DFT results

Calculations on Ru substituting for Co at the B20 CoSi(001)/Ti-terminated TiN(111) coincidence interface (solute on the most compressed Co site, one per 1.15 nm², 6:15 cell match, 0° rotation, TiN strain 1.5% and -2.4%) with r2SCAN (remark: not checked against measurements; an idealized interface, with no sites tried inside the TiN; r2SCAN probably overstates its magnetism; the host has moments that may be an artifact; the interface was relaxed in a higher electronic state) yield a segregation energy relative to a substitutional site in bulk CoSi (negative = favorable segregation) of 0.01 eV.